DFT results

ωB97X-D3(BJ) run on gaseous Ti(vinyl)(NMe2)3⁺, doublet, rearranged, cation of: tris(dimethylamido)(vinyl)titanium finished: Ti-C distance (min.) = 2.024 Å, Ti-N distance (min.) = 1.848 Å